magnesium and tantalum co-doped tetragonal-phase ZrO₂ (P42/nmc), at 6.25% and 12.5% of cation sites, respectively, zero stress, one Zr₂₆Ta₄Mg₂O₆₄ special quasirandom structure (SQS) by r²SCAN+rVV10 → effective coordination number of Ta 6.1, mean bond length of Ta 2.018 Å, effective coordination number of Zr 6.5, mean bond length of Zr 2.142 Å, effective coordination number of Mg 4.9, mean bond length of Mg 2.068 Å